1. hexagonal La2O3 in P-3m1, Si on La's site next to interstitial O, charge -1, on the O site with 4 La at 2.37 to 2.45 Å: r2SCAN (remark: such values missed their lab check, which had only other elements) lanthanum 3d initial-state core-level shift (CLS) in binding energy with respect to the pristine crystal, for the one atom with the lower value among 2 inequivalent types 3.0 Å from the center of the defect -0.16 eV, La 3d BE(defective) − BE(pristine), initial state only, single atom, higher-valued of 2 kinds of site at 3.0 Å from the defect centre -0.09 eV, La 3d initial-state CLS (binding-energy scale, perfect-crystal reference) of one atom at a distance of 3.1 Å from the defect centre -0.05 eV, La 3d initial-state CLS (binding-energy scale, perfect-crystal reference) of one atom at a distance of 4.4 Å from the defect centre -0.04 eV, La 3d initial-state CLS (binding-energy scale, perfect-crystal reference) of one atom at a distance of 4.6 Å from the defect centre 0.24 eV, La 3d initial-state CLS (binding-energy scale, perfect-crystal reference) of one atom at a distance of 4.7 Å from the defect centre 0.21 eV